compound, symmetry, case, method, remark, result
aluminum nitride (AlN), -, "substitutional carbon on the nitrogen site paired with substitutional yttrium on the aluminum site, charge 0, spin 1/2, about C3v symmetry, nucleus: N with 4 Al at 1.92 to 1.95 Å and 1 Y at 2.98 Å, 5.2 Å from the atom with the most spin", r²SCAN on HSE06 geometries, in a test radical the isotropic part was over 25% off the all-electron value, isotropic hyperfine parameter A_iso of ¹⁴N 1.01 MHz; dipolar hyperfine coupling T of ¹⁴N (A∥ = A_iso + 2T) 0.40 MHz
gallium nitride (GaN), -, "substitutional indium on the gallium site paired with an interstitial fluorine atom, charge 0, spin 1/2, about C1 symmetry, nucleus: N with 3 Ga at 1.90 to 1.99 Å and 1 F at 2.19 Å, with the most spin", DD-PBE0 on HSE06 geometries, this charge is never the stable one, isotropic hyperfine parameter A_iso of ¹⁴N 30.4 MHz; dipolar hyperfine coupling T of ¹⁴N (A∥ = A_iso + 2T) 39.5 MHz; ¹⁴N quadrupole coupling constant e²qQ/h 4.10 MHz; site spin magnetisation (Voronoi-cell integration) 0.827 electrons
h-BN, P63/mmc, "C on N's site next to a vacancy of B, at the measured lattice, charge -1, spin 1/2, about C1 symmetry, nucleus: N with 3 B at 1.42 to 1.63 Å, part of the defect, 2.82 Å from the atom with the most spin", DD-PBE0 on HSE06 geometries, "a lower, rearranged state exists", isotropic hyperfine parameter A_iso of ¹⁴N 0.14 MHz; dipolar hyperfine coupling T of ¹⁴N (A∥ = A_iso + 2T) 0.28 MHz; ¹⁴N quadrupole coupling constant e²qQ/h -2.74 MHz; site spin magnetisation (Voronoi-cell integration) 0.003 electrons